[GGA-PBE] cubic Sr2HfPbO6 in Fm-3m: ΔHf = -2.44 eV atom⁻¹
[PBE+U] Sr2GdSbO6 in Fm-3m: ΔHf = -3.00 eV atom⁻¹
[SevenNet-0 (machine-learned potential)] ZrGe2SiO8 in C2, C2 order with 50% unlike pairs: ΔHf = -2.30 eV atom⁻¹
[optB88-vdW] orthorhombic ZrNbTi2Si4 in Cmmm: ΔHf = -0.42 eV atom⁻¹
[SevenNet-l3i5 (machine-learned potential)] PtCo2NiSi8 in R3m: ΔHf = -0.46 eV atom⁻¹
[LDA] monoclinic AgGaTeSe in Pm: ΔHf = -0.17 eV atom⁻¹
[LDA] Mo2SSeTe2 in P3m1 (remark: doubtful: it includes the strain energy of another functional's geometry): ΔHf = -0.55 eV atom⁻¹
[PET-OMat-S (machine-learned potential)] rhombohedral Li2Cd4PtNi in R-3m: ΔHf = -0.29 eV atom⁻¹